Simulation summary

| Formula | Space group | Case | Theory | Remark | Result |
|---|---|---|---|---|---|
| tetragonal Ag1 Ga1 Te4 Zn2 | I-42m | - | r2SCAN+rVV10 | - | formation energy per atom -0.41 eV per atom |
| trigonal Al28 Mg1 O42 | P3 | - | PBE0 | - | formation energy per atom -3.10 eV per atom |
| La2GaN2 | P4/nmm | - | DFT (r2SCAN) | - | average volume per atom 18.3 Å^3/atom |
| cubic Cu8 F48 Gd1 Li1 Sb6 | Fm-3m | - | DFT (r2SCAN) | the magnetic order is undecided | magnetic moment per atom 0.20 μ_B/atom |
| (100)-oriented tetragonal Nb1 O4 Si1 surface | I4_1/amd | - | DFT (r2SCAN) | - | IP 4.29 eV |
| RbBaPdTaO6 | F-43m | (100) surface | r2SCAN+rVV10 | may be polar | surface energy γ 1.25 J/m² |
| (411)-oriented orthorhombic Ge1 Mg1 O5 Sr2 surface | Ima2 | - | DFT (r2SCAN) | may be polar | surface energy γ 1.16 J/m² |
| monoclinic Ge1 In15 S16 Te8 | Cm | - | HSEsol | - | average volume per atom 31.0 Å^3/atom |
| (301)-oriented tetragonal Ga4 Ge3 Ni16 Ta6 surface | I4/mmm | without spin polarization | DFT (r2SCAN) | - | surface energy γ 2.24 J/m² |
| orthorhombic Fe1 Li3 Ni1 O8 Sc3 | C222 | - | r2SCAN+U | - | theoretical density 4.19 g/cm^3; signed distance to the hull of all other phases (positive above) 30 meV per atom |
| rhombohedral As1 Li1 Na1 O6 Sb1 | R3 | - | G0W0 with spin-orbit coupling | - | calculated energy gap 6.07 eV |
| triclinic Hf1 S4 Tl4 | P-1 | P on the S site (P_S) | r2SCAN+rVV10, against HSE06's band edges | - | depth of the deepest CTL from the closest band edge 0.82 eV; donor energy level below the bottom of the conduction band 1.25 eV; acceptor transition level of the dopant relative to the valence-band maximum 0.82 eV |